DFT results

With r2SCAN, we obtain for H interstitial near the Si(001) interface with HfO2 (0.1 Å into the amorphous HfO2 from interface 2, the lower (001) face of Si against HfO2, bonded to 2 Si at charge +1, bonded to 1 Si at charge -1) (remark: one site in one model; its rebonding leaves an atom further out short of a bond; the same calculation in HSE06 missed its lab check) a spacing of the (q/q−1) and (q+1/q) charge transition levels, U_eff = ε(q/q−1) − ε(q+1/q), at q = 0 of -0.35 eV.